Calculated properties

| crystal | symmetry | case | functional | average volume per atom [Å³ per atom] |
|---|---|---|---|---|
| PbAl2HfO6 | #121 | pressurized to 5 GPa | GGA-PBEsol | 10.1 |